Calculated properties

We ran r2SCAN on an O atom (bonded to 1 In and 2 Ga; 3.12 Å from the defect) at an O vacancy (charge 0; the missing O was bonded to 1 In, 1 Ga and 2 Zn; nearest metals Ga at 1.7 Å, Zn at 1.8 Å, Zn at 2.3 Å, In at 2.4 Å and Zn at 3.2 Å) in InGaZnO4 (amorphous) (remark: not checked against measurements; a learned potential made the glass; with the core hole its sign may differ) and found that its initial-state O 1s core-level binding energy shift relative to the O average in the defect-free film is 0.04 eV and its initial-state O 1s core-level binding energy shift relative to the same atom in the defect-free structure is -0.43 eV.
When the reaction Hf(OtBu)4 → Hf(OtBu)3* + OtBu* (Hf(OtBu)4 = tetrakis(tert-butoxo)hafnium) on a-TiO2 (4.1 OH/nm²) (1.46 nm² cell, gas at 10 Pa) is calculated with transition-state theory on HSE06-D3(BJ)//r2SCAN+rVV10 (remark: r2SCAN+rVV10 missed its lab check on sticking probabilities; crowded by its periodic images; one patch of a glass that a learned potential made), the log10 of the first-order rate constant for reaction of the adsorbed species, in s⁻¹, at 250 °C is 9.9.
We ran HSE06-D3(BJ) on r2SCAN+rVV10 geometries on one Se atom on defective freestanding ML h-BN (single V_B) (where it lands) and found that its total spin moment Ms is 1 μ_B and its computed electronic bandgap at the Gamma point (periodic sheet, 71 atoms) is 2.20 eV.
We ran PBEsol on HSE06 geometries on a nitrogen-on-oxygen substitution in c-In2O3 (charge 0, spin 1/2, about C1 symmetry, nucleus: In with 5 O at 2.14 to 2.27 Å and 1 N at 2.18 Å, 2.18 Å from the atom with the most spin) (remark: the isotropic part lacks core polarization) and found that its ¹¹⁵In isotropic hyperfine constant is -153 MHz and its anisotropic ¹¹⁵In hyperfine interaction constant b (A∥ = a + 2b) is -2.58 MHz.
When w-AlN:(Zn,O) with Zn substituting 8.33% of cations and O substituting 8.33% of anions (stress-free, one quasi-random Al44Zn4N44O4 cell) is calculated with r2SCAN+rVV10 (remark: this method missed its lab check), the electromechanical coupling factor kt² is 6.5 %.
We ran r2SCAN+rVV10 on polar orthorhombic (Pca21) Hf0.5Zr0.5O2 with Mg on 3.12% of the cation sites and compensating vacancies on 1.56% of the O sites ((111) film at -2% biaxial strain, one quasi-random Zr16Hf15MgO63 cell, uniform polarization reversal with oxygen crossing the cation planes, through Pbcm) (remark: this method missed its lab check; real films switch at far lower fields) and found that its Ec,int from the path's maximum slope, forward direction is 14.7 MV/cm and its backward-switching intrinsic Ec, from the steepest gradient of the energy–polarization path is 15.0 MV/cm.
We ran B3LYP-D4/C-PCM on the third transition state in the aqueous cleavage of the Si-Si bond of Si(SiH3)2(OH)-SiH3 (a cluster model of silicon) by HF (6 further explicit waters, etchant at 1 mol/L, associative path; at this point: H transfer) and found that its d(Si–Si) for the bond to the leaving group is 4.081 Å and its absolute value of the imaginary frequency is 549 1/cm.
When the reaction Ru(C2H5)Cp(CO)2* + O* → Ru(CH3CH)Cp(CO)2* + OH* on Ru(10-15) is calculated with rev-vdW-DF2 (remark: this method missed its lab check), the activation barrier from reactants adsorbed at infinite separation is 2.55 eV.